Crystal & Theory & Remark & Adsorption energy from the free atom, once it has entered or rearranged the surface [eV] \\
\hline
single Ru adatom on bare rutile TiO2(110) & r²SCAN+rVV10 & this method missed its lab check on metal adatoms; may depend on the cell and k-mesh; depends on the slab's thickness; one such structure, met by chance & -2.887 \\
a single Mo adatom at an A step (with a square microfacet) of Mg(0001) & r²SCAN+rVV10 & this method missed its lab check on metal adatoms; one such structure, met by chance & -3.691 \\
isolated Hf adatom on the clean (001) surface of tetragonal β-Mo2N-type W2N & rev-vdW-DF2 & the same calculation in r2SCAN+rVV10 missed its lab check on metal adatoms; the surface is metastable, as it has a lower form; one such structure, met by chance & -6.940 \\
single Hf atom adsorbed on Al(110) & r²SCAN+rVV10 & this method missed its lab check on metal adatoms; one such structure, met by chance & -6.988 \\